Computed values

Task: estimate the DFT-PBEsol result for V$_{3}$IrGaTe$_{8}$ (space group R3m, no. 160).
Answer: formation energy -0.31 eV per atom

Q: What does DFT-HSE06 give for SrCa$_{2}$TeN$_{4}$ (space group Pmn2$_{1}$, no. 31)?
A: The theoretical minimum direct band gap is 2.963 eV and the median energy of optical excitations is 7.886 eV.

Task: estimate the DFT-r2SCAN result for CoPt$_{2}$Cu$_{3}$ (space group Pmmm, no. 47).
Answer: K$_{0}$ 196 GPa

Task: estimate the PBE0-1/3 result for CrSi$_{2}$ (space group Fddd, no. 70) (+2.25% shear strain between [010] and [100]).
Answer: strong-absorption onset (α = 10 μm⁻¹) 2.422 eV, reflectance R at λ = 589 nm 45.04 %, refractive index at 589 nm 5.081, 589 nm extinction coefficient 0.018, refractive index at 193 nm 4.412 and 193 nm extinction coefficient 2.837
In the lab, CrSi2 (P6222) shows a refractive index of 2.732 (at 619.9 nm, polycrystalline film).

Task: estimate the PET-OMat-S (machine-learned potential) result for Sc$_{4}$Ag$_{2}$MgAl (space group R-3m, no. 166).
Answer: lowest optical phonon frequency at Γ (imaginary shown as negative) 62.15 cm⁻¹

Task: estimate the PET-OMat-S (machine-learned potential) result for VGa$_{12}$ (space group Im-3, no. 204).
Answer: lowest optical phonon frequency at Γ (imaginary shown as negative) 55.66 cm⁻¹

Task: estimate the MACE-MPA-0 (machine-learned potential) result for CaCoGa$_{6}$ (space group P4/mmm, no. 123).
Answer: formation energy -0.32 eV per atom

Q: What does DFT (LDA) give for SrAuAs (space group P-6m2, no. 187) (-1.2% biaxial strain in the (0001) plane)?
A: The mean atomic volume is 23.3 Å3/atom.

Q: What does DFT-PBEsol give for BeZn$_{3}$S$_{4}$ (space group P-43m, no. 215)?
A: The mean atomic volume is 17.9 Å3/atom.

Task: estimate the DFT-PBEsol result for CaTaNbIr$_{3}$ (space group I4/mmm, no. 139).
Answer: density ρ 14.67 g/cc, average nearest-neighbor distance ⟨d$_{NN}$⟩ 2.740 Å, a-axis length 4.217 Å, c 22.68 Å and mean first-shell distance at the Ir site 2.849 Å

Q: What does DFT-PBEsol give for TiIrSi (space group Pnma, no. 62) (+1% uniaxial strain along [001])?
A: The DOS within ~0.4 eV of E$_{F}$ is 0.648 states/eV per atom, the strain energy E$_{s}$ is 1.328 meV/atom and the stress along the uniaxial loading direction (positive for tension) is 3.016 GPa.

Task: estimate the rev-vdW-DF2 result for NbV$_{2}$S$_{2}$Se$_{4}$ (space group P3m1, no. 156) (spins ferromagnetic).
Answer: formation energy -0.87 eV per atom

Task: estimate the evGW0@r²SCAN result for Sc$_{2}$VAsO$_{8}$ (space group Amm2, no. 38) (+1.5% biaxial strain in the (001) plane).
Answer: strong-absorption onset (α = 10 μm⁻¹) 6.738 eV, reflectance R at λ = 589 nm 8.781 %, refractive index at 589 nm 1.842, 589 nm extinction coefficient 0.000, refractive index at 193 nm 2.375 and 193 nm extinction coefficient 0.037

Task: estimate the rev-vdW-DF2 result for Ti3S5Se (space group P3m1) (on the lattice of Mo3S5Se).
Answer: DOS within ~0.2 eV of E$_{F}$ 0.387 states/eV per atom

Task: estimate the DFT-PBEsol result for RhSn2 (space group Fm-3m).
Answer: K$_{0}$ 115 GPa

Q: What does DFT (LDA) give for CaMgCo2Si2 (space group P-3m1)?
A: The DOS within ~0.2 eV of E$_{F}$ is 0.726 states/eV per atom and the largest single-site spin moment (m$_{max}$) is 0.000 Bohr magnetons.